Simulation summary

At the PBEsol+DMFT at 600 K with a fixed double counting level, Zr<sub>2</sub>TiC<sub>3</sub> in P-3m1, No. 164 shows a relative DMFT spectral weight of the magnetic ions at the poorer gap edge (taken as 0 for no gap or a gap set by a wide band) of 0.00 %.
At the r²SCAN level, SrBiNbO<sub>5</sub> in P4/mmm, No. 123 shows a formation enthalpy of -2.5 eV per atom.
At the r2SCAN+rVV10 level, Mg<sub>3</sub>Fe<sub>2</sub>Ga<sub>4</sub>Te<sub>12</sub> in I-42m, No. 121 shows a ρ<sub>calc</sub> of 5.06 g/cm³, a decomposition energy (negative if stable) of 58 meV/atom and a cohesive energy per atom of 3.18 eV per atom.
According to r2SCAN+rVV10, Ca<sub>3</sub>RhBi<sub>3</sub> in Immm, No. 71 has a formation enthalpy of -0.8 eV per atom.
According to the learned potential PET-MAD, at its own relaxed structure and not DFT's, Zn<sub>3</sub>SnO<sub>5</sub> in Cmcm, No. 63 has a MLIP-relaxed volume of 10.69 Å³ per atom, a MLFF-predicted E<sub>form</sub> after MLFF relaxation of -1.589 eV per atom and an energy relative to competing phases from a machine-learning potential at its own optimized geometries of 138 meV/atom.
At the r²SCAN level, WFe<sub>2</sub>CoP<sub>2</sub> in Pmn2<sub>1</sub>, No. 31 shows a volume of 12 Å³ per atom.
According to r²SCAN, TaMoC (001) in C2/m, No. 12 has a work function of 4.4 eV.
According to r2SCAN+rVV10, K2SnS3 in Pnma has a magnetic moment of 0.0 Bohr magnetons per atom.
At the r2SCAN+rVV10 level, orthorhombic SrBC2 in #62 shows a calculated band gap of 0.8 eV.
In experiments on Ga0.75In0.25Sb (alloy, F-43m), the band gap is 0.5 eV (polycrystal, 300 K, electrical and optical). According to r2SCAN+rVV10, InGa<sub>3</sub>Sb<sub>4</sub> in I-43m, No. 217 has a calculated direct gap E<sub>g</sub>^dir of 0.34 eV.
At the r²SCAN level, Al<sub>2</sub>Ge<sub>3</sub>N<sub>4</sub> in P2<sub>1</sub>/m, No. 11 shows a formation enthalpy of -0.7 eV per atom.
According to PBEsol, the (150) surface of LuFeGe2 in Cmcm (no spin) has a work function of 4.3 eV.
According to HSE06, WTcO4 in I41md has a calculated band gap of 0.0 eV.
At the r²SCAN level, Al<sub>5</sub>C<sub>4</sub> in R3m, No. 160 (spin-paired calculation) shows a formation enthalpy of -0.1 eV per atom.
According to r2SCAN+rVV10, Mn<sub>2</sub>CrSbS<sub>6</sub> in C2/m, No. 12 has a volume of 20 Å³ per atom.
According to r²SCAN, CdZnTe<sub>2</sub> in P-4m2, No. 115 has a ρ<sub>calc</sub> of 5.66 g/cm³, a decomposition energy (negative if stable) of 13 meV/atom and a cohesive energy per atom of 2.33 eV per atom.
According to r²SCAN, Fe<sub>4</sub>Ru<sub>5</sub>Rh<sub>3</sub>Sn<sub>4</sub> in P-43m, No. 215 has a magnetic moment of 1.2 Bohr magnetons per atom.
At the r²SCAN level, Mg<sub>3</sub>ScAlN<sub>4</sub> in P2/m, No. 10 shows a ρ<sub>calc</sub> of 3.18 g/cm³, a decomposition energy (negative if stable) of 30 meV/atom and a cohesive energy per atom of 4.87 eV per atom.
According to r²SCAN, TiPtCu<sub>2</sub> in Pnma, No. 62 has a formation enthalpy of -0.5 eV per atom.
According to r²SCAN, Zr<sub>6</sub>NS<sub>5</sub>O<sub>21</sub>F<sub>15</sub> in P1, No. 1 has a bulk elastic modulus of 15 GPa.
At the r²SCAN level, MgMn<sub>3</sub>CoNi<sub>3</sub> in Pmmm, No. 47 shows a bulk elastic modulus of 152 GPa.
At the a fit to the RPA's screening (on r2SCAN's bands) level, Ga<sub>2</sub>O<sub>3</sub> in Immm, No. 71 shows a range-separation parameter of 1.47 Å⁻¹.
According to AMSET (on r2SCAN's bands), MgSb<sub>2</sub>S<sub>4</sub> in Pnma, No. 62 (light: 520, lifetime: 1, gap: HSE06, bands: semilocal) has a μ<sub>n</sub> in the cell of 37.0 cm2/V·s and a hole mobility in the cell of 11.1 cm2/V·s.
At the r2SCAN+rVV10 level, Mn<sub>3</sub>Se<sub>2</sub>S in P-6m2, No. 187 shows a volume of 19 Å³ per atom.
According to an independent-particle absorption spectrum (r2SCAN, shifted to HSE06's gap), C<sub>28</sub>H<sub>2</sub>O<sub>10</sub>N<sub>28</sub>S<sub>4</sub> in P-1, No. 2 (gap: HSE06, wavelength: 589, thickness: 500) has a calculated energy of the absorption threshold above the fundamental gap of 1.19 eV, a n at 589 nm of 2.01 and a birefringence Δn at 589 nm of 0.907.
At the r²SCAN level, SrTiF<sub>6</sub> in R-3m, No. 166 shows a volume of 13 Å³ per atom.
According to r²SCAN, Y<sub>2</sub>RuO<sub>6</sub> in P2<sub>1</sub>/c, No. 14 has a formation enthalpy of -2.6 eV per atom.
According to r2SCANh, LaY<sub>3</sub>H<sub>6</sub> in R-3m, No. 166 has a formation enthalpy of -0.7 eV per atom.
According to r2SCAN+rVV10, Sn<sub>3</sub>SbAs in R-3m, No. 166 has a volume of 27 Å³ per atom.
At the r²SCAN level, LiCr<sub>4</sub>GaC<sub>2</sub> in Pmma, No. 51 shows a volume of 12 Å³ per atom.
At the PBEsol level, NaCa<sub>3</sub>Ni<sub>2</sub>Co<sub>2</sub>N<sub>4</sub> in Cmm2, No. 35 shows a ρ<sub>calc</sub> of 4.21 g/cm³, a decomposition energy (negative if stable) of 61 meV/atom and a DOS at E<sub>F</sub> of 0.44 per eV per atom.
At the r²SCAN level, Ta<sub>4</sub>Nb<sub>2</sub>Mn<sub>7</sub> in R-3m, No. 166 shows a ρ<sub>calc</sub> of 10.98 g/cm³, a decomposition energy (negative if stable) of 31 meV/atom, a cohesive energy per atom of 5.24 eV per atom and a DOS at E<sub>F</sub> of 0.91 per eV per atom.